Al3Sc (space group Pm-3m), Sb on Al's site
functional: DFT-PBEsol
remark: not checked against measurements
formation energy relative to that of Sb's most stable site (extreme Al-rich limit, where a native defect costs no energy): 0.00 eV
formation energy relative to that of Sb's most stable site (extreme Sc-rich limit, where a native defect costs no energy): 0.00 eV
formation energy relative to that of Sb's most stable site (chemical potentials midway between their two extremes): 0.00 eV

RuAl (space group Pm-3m), Sb on Ru's site
functional: DFT-r2SCAN
remark: not checked against measurements; may not be converged with the cell's size
formation energy relative to that of Sb's most stable site (extreme Ru-rich limit, where a native defect costs no energy): 2.35 eV
formation energy relative to that of Sb's most stable site (extreme Al-rich limit, where a native defect costs no energy): 0.45 eV
formation energy relative to that of Sb's most stable site (chemical potentials midway between their two extremes): 1.40 eV

CoSi2 (space group Fm-3m), Sb on Si's site
functional: RPBE
remark: not checked against measurements
formation energy relative to that of Sb's most stable site (extreme Co-rich limit, where a native defect costs no energy): 0.00 eV
formation energy relative to that of Sb's most stable site (extreme Si-rich limit, where a native defect costs no energy): 0.00 eV
formation energy relative to that of Sb's most stable site (chemical potentials midway between their two extremes): 0.00 eV

NiSi (space group Pnma, orthorhombic), antimony incorporated on the nickel sublattice (Sb_Ni)
functional: DFT-r2SCAN
remark: not checked against measurements
formation energy relative to that of Sb's most stable site (extreme Ni-rich limit, where a native defect costs no energy): 4.76 eV
formation energy relative to that of Sb's most stable site (extreme Si-rich limit, where a native defect costs no energy): 0.55 eV
formation energy relative to that of Sb's most stable site (chemical potentials midway between their two extremes): 2.65 eV

TiSi2 (space group Fddd, orthorhombic), antimony incorporated on the titanium sublattice (Sb_Ti), lattice parameters ordered a < b < c
functional: RPBE
remark: not checked against measurements
formation energy relative to that of Sb's most stable site (extreme Ti-rich limit, where a native defect costs no energy): 4.75 eV
formation energy relative to that of Sb's most stable site (extreme Si-rich limit, where a native defect costs no energy): 0.00 eV
formation energy relative to that of Sb's most stable site (chemical potentials midway between their two extremes): 2.22 eV